Computed values

At the r²SCAN+rVV10 level, the Mo_Mg defect in ordered Mg0.5Zn0.5Se (space group P-4m2) (ordered phase of the alloy) (remark: the spin is unsure) shows a number of unpaired spins in charge state +2 of 2, a number of unpaired spins in charge state +1 of 3, a number of unpaired spins in charge state -1 of 5, an on-site magnetic moment of Mo in the +2 charge state, integrated over the PAW sphere of 1.66 μB, an on-site magnetic moment of Mo in the +1 charge state, integrated over the PAW sphere of 2.42 μB and an on-site magnetic moment of Mo in the -1 charge state, integrated over the PAW sphere of 3.64 μB.